Task: estimate the r2SCAN meta-GGA result for orthorhombic Fe4CoPt3B4 (Amm2, no. 38).
Answer: formation energy -0.12 eV atom⁻¹

Q: What does r2SCAN meta-GGA give for Zr5Al3 (I4/mcm) (-2.25% uniaxial strain along [001])?
A: The strain energy per atom is 5.309 meV/atom and the uniaxial stress (tension positive) is -3.572 GPa.